Calculated properties

Li on Ga's site next to interstitial Be in wurtzite GaN (space group P63mc) (charge +1, spin 1/2, about Cs symmetry) was studied in HSE06, where its combined contribution of all beryllium atoms to the net spin magnetisation equals 0.00 electrons, its combined contribution of all gallium atoms to the net spin magnetisation equals -0.02 electrons, its combined contribution of all lithium atoms to the net spin magnetisation equals 0.04 electrons and its combined contribution of all nitrogen atoms to the net spin magnetisation equals 0.98 electrons.